At the r2SCAN+rVV10 level, (001)-oriented polar orthorhombic Hf$_{0.5}$Zr$_{0.5}$O$_2$ (space group Pca2_1) between short-circuited titanium-terminated TiB$_2$(0001) electrodes (8 cation planes thick, ordered alloy, AlB2-type TiB2 strained to fit the film, abrupt single-domain model, polarization counted from cubic fluorite, planes counted from the interface that the polarization points away from) (remark: not checked against measurements) shows an average Bader charge of the cations in cation plane 7 of 2.62 e and an average Bader charge of the cations in cation plane 8 of 1.89 e.

At the rev-vdW-DF2 + harmonic transition-state theory level, inward hopping of C at the Ta (110) facet (C coverage 1.6 atoms/nm², from the most stable surface site to the most stable subsurface site up to 2.15 Å deep) shows a log₁₀[k(200 °C)/s⁻¹] of -0.8, a log₁₀[k(300 °C)/s⁻¹] of 1.6 and a log₁₀[k(400 °C)/s⁻¹] of 3.3.